Simulation summary

Q: What does SCAN give for tetragonal LaMnZn$_{2}$ (P4/mmm) (-3% uniaxial strain along [100])?
A: The theoretical VBM–CBM gap is 0.00 eV.

Q: What does DFT (PBE) give for orthorhombic TmCoAl (Amm2)?
A: The cell volume per atom is 17.0 A^3/atom.